When MnPtNi4 (space group Cmmm) is calculated with PBEsol+DMFT, the long-time d-shell moment in the paramagnet (maximum over sites) is 3.691 μB and the highest instantaneous on-site magnetic moment of the d electrons is 3.830 μB.